Formula  Symmetry  System  Theory  Remark  Result
K4Sr3Bi(CO3)4SeF3  Pmm2  -  rev-vdW-DF2  -  atomic volume 17.1 Å^3/atom
alpha-MnS  -  -  DFT (r2SCAN)  -  shear modulus G 48 GPa; Young modulus 120 GPa
CaAgI3  R-3  -  DFT (r2SCAN)  -  ΔH_f -1.22 eV/atom
Cs₄BiSb₃(101̄) surface  P2₁  -  DFT (r2SCAN)  -  ionisation energy 2.14 eV
MnGe₄Te₂  P3̄m1  temperature: 300  Boltzmann equation in PET-OMat, on a structure that the potential relaxed and DFT didn't  without scattering by electrons or spins; metallic, and in good metals electrons carry most of the heat; the lattice part leaves out scattering by electrons, so may be too high  mean lattice thermal conductivity κ_L at 300 K (BTE, machine learning potential) 5.27 W/mK; lattice thermal conductivity along the most conductive direction at 300 K from the Boltzmann transport equation with a machine-learned potential 6.33 W/mK; lowest directional lattice thermal conductivity at 300 K from the Boltzmann transport equation with a machine-learning interatomic potential 3.15 W/mK; ratio of maximum to minimum directional lattice thermal conductivity at 300 K from the Boltzmann transport equation with a machine learning interatomic potential 2.01; average isotopically pure lattice thermal conductivity at 300 K (BTE, machine-learning potential) 5.51 W/mK; κ_lat (a axis, 300 K, MLIP-BTE) 6.33 W/mK
Ga₈Te₇Se₅(100) surface  Pm  -  r2SCAN+rVV10  -  surface energy γ 0.54 J/m^2
K₂CdZn₂GeTe₆  C2/c  -  DFT (r2SCAN)  -  compression modulus 21 GPa
MgTi₃Pt₄Ge₄  P4̄3m  -  DFT (r2SCAN)  -  crystal density 9.63 g/cm^3; energy of cohesion 5.33 eV/atom; density of states at the Fermi energy 0.657 per eV per atom